Formula  System  Functional  Remark  Reaction barrier referenced to the separately adsorbed reactants [eV]
surface reaction CH3(ads) + O(ads) → CH2(ads) + OH(ads) on Ru(10-11)  -  r2SCAN+rVV10//rev-vdW-DF2  the same calculation in rev-vdW-DF2 missed its lab check  1.44
reaction Mo(acac)* + H* → Mo* + Hacac* on Mo(110)  Hacac: acetylacetone (enol), acac: acetylacetonate  optB88-vdW//rev-vdW-DF2  the same calculation in rev-vdW-DF2 missed its lab check; the barrier may be far too high, as the path may not begin at the reactant's lowest pose; only an estimate, as no saddle converged  1.39
reaction Rh(hfac)(CO)2* + O* → Rh(CO)2* + CF3C(O)2CHC(CF3)O* on Rh(211)  hfac: hexafluoroacetylacetonate  r2SCAN+rVV10//rev-vdW-DF2  the same calculation in rev-vdW-DF2 missed its lab check; the path may rise further; the barrier may be too low, as DFT didn't follow the whole path; a much lower path may exist; only an estimate, as no saddle converged; the slab's lower magnetic state isn't used  1.28
reaction Ir(CH2CHCHCH2)(Cp)* + H* → Ir(CH2CHCHCH2)* + CpH* on Ir(211)  -  rev-vdW-DF2  this method missed its lab check; the barrier may be far too high, as the path may not begin at the reactant's lowest pose; DFT didn't follow the whole path  2.40